Computed values

- hexagonal ZnS (10-10) [4H polytype]/rock-salt LiF (100) junction: r2SCAN+rVV10 work of separation 0.33 J/m², minimum interfacial distance 2.10 Å, interface dipole potential 1.26 eV